Calculations on Hf$_3$NbSe$_7$Te [#156] with rev-vdW-DF2 yield a mass density of 7.351 g/cc, a mean nearest-neighbour (NN) spacing of 2.674 angstrom, an a-axis length of 3.694 angstrom, a lattice constant c of 25.02 angstrom and an average of the 6 shortest interatomic distances from the Nb site of 2.731 angstrom.
With PBEsol, we obtain for C$_2$Sn$_3$ [#119] a mass density of 6.944 g/cc, a mean nearest-neighbour (NN) spacing of 2.209 angstrom, an a-axis length of 3.042 angstrom, a lattice constant c of 39.30 angstrom and an average Sn-site bond length (first coordination sphere) of 2.609 angstrom.